Computed values

VRaF6 in C2/m / HSE / calculated band gap: 3.24 eV